Simulation summary

Calculations on Np (Im-3m) with DFT-PBEsol yield a mean density of states in a window of roughly ±0.2 eV centred on EF of 3.274 states/eV per atom and a mean Fermi velocity ⟨vF⟩ of 2.981 10⁵ m/s.
With r2SCAN+rVV10, we obtain for In₃Ga₂AsSb₄ (R3m) (+1% biaxial strain in the (0001) plane) a mean density of states in a window of roughly ±0.2 eV centred on EF of 0.030 states/eV per atom, an energy relative to the unstrained structure of 1.986 meV per atom and an average in-plane stress (tensile positive) of 1.037 GPa.
With AM05, we obtain for PdPt₂AsTe (P2₁/m) (on the lattice of PdNi2AsTe) a mean density of states in a window of roughly ±0.2 eV centred on EF of 0.562 states/eV per atom.
Calculations on RbCu₂Zn₂As₃ (P4̄m2) with AM05 yield a mean density of states in a window of roughly ±0.2 eV centred on EF of 0.448 states/eV per atom.
With DFT (LDA), we obtain for MgTiPd4 (Cmmm) a mean density of states in a window of roughly ±0.2 eV centred on EF of 0.589 states/eV per atom.
With DFT-PBEsol, we obtain for Ag₅Al₄ (Immm) (+1.2% biaxial strain in the (010) plane) a mean density of states in a window of roughly ±0.2 eV centred on EF of 0.354 states/eV per atom, an energy relative to the unstrained structure of 0.654 meV per atom and an average in-plane stress (tensile positive) of 0.682 GPa.
Calculations on RbCd₄P₂Bi (R3̄m) with DFT-PBEsol yield a mean density of states in a window of roughly ±0.2 eV centred on EF of 0.146 states/eV per atom.
With DFT (LDA), we obtain for CoIr₃Ge₂ (P6̄m2) (at 8 GPa) a mean density of states in a window of roughly ±0.2 eV centred on EF of 0.609 states/eV per atom.
With DFT-PBEsol, we obtain for ZrNi₃Ge₄ (Pm) a mean density of states in a window of roughly ±0.2 eV centred on EF of 0.484 states/eV per atom.
Calculations on Ge₃Te₄ (R3̄m) with MS0 (remark: doubtful) yield a mean density of states in a window of roughly ±0.2 eV centred on EF of 0.518 states/eV per atom.
With HSEsol, we obtain for YbNiIn₂ (Cmcm) a mean density of states in a window of roughly ±0.2 eV centred on EF of 0.369 states/eV per atom.
Calculations on TiCo₂NiSi₄ (Pm) with WC yield a mean density of states in a window of roughly ±0.2 eV centred on EF of 0.494 states/eV per atom.
Calculations on L12 VPd₃ with AM05 yield a mean density of states in a window of roughly ±0.2 eV centred on EF of 1.156 states/eV per atom, a spin polarisation near the Fermi level of 89.22 % and a largest local magnetic moment (spin contribution) of 1.282 μB.
With DFT (r2SCAN), we obtain for CsCl-type RhIn (Pm3̄m) (+1.5% biaxial strain in the (001) plane) a mean density of states in a window of roughly ±0.2 eV centred on EF of 0.504 states/eV per atom, a mean Fermi velocity ⟨vF⟩ of 4.302 10⁵ m/s, an energy relative to the unstrained structure of 1.002 meV per atom and an average in-plane stress (tensile positive) of 1.958 GPa.
With BLYP, we obtain for V4MnRu (P4/mmm) a mean density of states in a window of roughly ±0.2 eV centred on EF of 0.673 states/eV per atom.
With hybrid DFT (HSE06), we obtain for Ni₅GaP (P4/mmm) (-2% biaxial strain in the (100) plane) a mean density of states in a window of roughly ±0.2 eV centred on EF of 0.096 states/eV per atom, an energy relative to the unstrained structure of 9.076 meV per atom and an average in-plane stress (tensile positive) of -6.823 GPa.
Calculations on HgSnBi₂ (Fm3̄m) with WC (remark: doubtful) yield a mean density of states in a window of roughly ±0.2 eV centred on EF of 0.664 states/eV per atom and a mean Fermi velocity ⟨vF⟩ of 8.116 10⁵ m/s.
Calculations on IrCo5Ag2 (Amm2) with DFT (r2SCAN) yield a mean density of states in a window of roughly ±0.2 eV centred on EF of 0.694 states/eV per atom, a spin polarisation near the Fermi level of -63.91 % and a largest local magnetic moment (spin contribution) of 2.105 μB.
Calculations on Ir₃Pd₅ (P4/mmm) with DFT (r2SCAN) yield a mean density of states in a window of roughly ±0.2 eV centred on EF of 1.510 states/eV per atom.
Calculations on Co2WGe3 (P-4m2) with hybrid DFT (HSE06) yield a mean density of states in a window of roughly ±0.2 eV centred on EF of 0.080 states/eV per atom.
With DFT (LDA), we obtain for Co₅Ni (Cmmm) a mean density of states in a window of roughly ±0.2 eV centred on EF of 1.202 states/eV per atom, a spin polarisation near the Fermi level of -71.95 % and a largest local magnetic moment (spin contribution) of 1.602 μB.
Calculations on MgPt8 (I4/mmm) with SCAN+rVV10 yield a mean density of states in a window of roughly ±0.2 eV centred on EF of 0.861 states/eV per atom.
Calculations on KVF2Cl2 (P4/mmm) with DFT-PBEsol yield a mean density of states in a window of roughly ±0.2 eV centred on EF of 0.511 states/eV per atom, a spin polarisation near the Fermi level of 100 % and a largest local magnetic moment (spin contribution) of 1.473 μB.
With PBEsol+SOC, we obtain for MoCu5 (P-62m) a mean density of states in a window of roughly ±0.2 eV centred on EF of 0.518 states/eV per atom.